## orthorhombic Rb4ZrTiAs4 (I222), at the lattice parameters of Rb4ZrTiSb4
HSE results
computed band gap E_g: 1.2 eV

## orthorhombic PtCuF4 (Immm), under uniaxial strain of +1.5% in the [100] direction
HSE results
computed band gap E_g: 0.0 eV

## rhombohedral HfTiFe3Sb2 (R3m), at the lattice parameters of HfTiFe3As2
LDA (VWN) results
computed band gap E_g: 0.7 eV

## monoclinic C22H14N2 (P2_1/c)
HSE06+D3(BJ) results
computed band gap E_g: 2.9 eV

## tetragonal Ba2Au5BiSb2 (P-4m2)
HSE results
computed band gap E_g: 0.0 eV

## InGa3Al4Se8 (P3m1)
r2SCAN+D4 results
computed band gap E_g: 1.2 eV

## rhombohedral Co3CuAl3 (R3m), under uniaxial strain of +3% in the [0001] direction
HSE results
computed band gap E_g: 0.0 eV

## monoclinic CF4 (C2/c)
HISS results
computed band gap E_g: 13.3 eV

## orthorhombic C5BCl2MnO5 (Fdd2), under 3 GPa
HSE06+D3 results
computed band gap E_g: 5.0 eV

## monoclinic C2H8MgN2O4S2 (P2_1/c), under 8 GPa
r2SCAN50 results
computed band gap E_g: 7.8 eV

## Al8PAs5Sb2 (R3m), +0.5% biaxial strain in the (11-20) plane
HSE results
computed band gap E_g: 1.1 eV

## monoclinic Sr3Ga2As4 (C2/m), under uniaxial strain of -0.5% in the [010] direction
BEEF-vdW results
computed band gap E_g: 0.0 eV

## tetragonal BeMg3S4 (I-42m)
B3LYP results
computed band gap E_g: 5.1 eV

## orthorhombic InB3N2P2 (Pmm2), biaxial ε_∥ = +1.5%, (010) plane
HSEsol results
computed band gap E_g: 0.6 eV

## cubic TaRuCoGa (F-43m), +2% biaxial strain in (111), no Poisson relaxation
PBEsol+DMFT results
computed band gap E_g: 0.0 eV

## trigonal HfTaCN (P3m1), at the lattice parameters of HfMoCN
HSE results
computed band gap E_g: 0.0 eV

## monoclinic YNaPb2S4 (P2/m), at the lattice parameters of YNaSn2S4
HSE results
computed band gap E_g: 1.9 eV

## trigonal TiWS2Se2 (P-3m1), at the lattice parameters of NbWS2Se2
rVV10 results
computed band gap E_g: 0.0 eV

## Mg2GaAl3O8 (R3m), +1.2% biaxial strain in the (10-10) plane
GW (G₀W₀@r2SCAN) results
computed band gap E_g: 6.3 eV

## orthorhombic WSi2 (Pnma), +1.6% biaxial strain in (001), no Poisson relaxation
LDA results
computed band gap E_g: 0.0 eV
observed: WSi2 (hexagonal, P6222): band gap = 0.4 eV (film, from temperature dependence of resistivity, resistivity versus temperature)

## tetragonal Mg2SnTe4 (I-42m)
evGW0@r2SCAN results
computed band gap E_g: 2.4 eV

## Aurivillius-phase BaBi2Ta2O9 (I4/mmm)
HSE results
computed band gap E_g: 3.5 eV

## KTlAu2I4 (I222)
TPSS results
computed band gap E_g: 2.8 eV

## triclinic TlC4O2F2 (P-1), uniaxial ε_[010] = +1.5%, ε_⊥ = 0
B3PW91 results
computed band gap E_g: 4.4 eV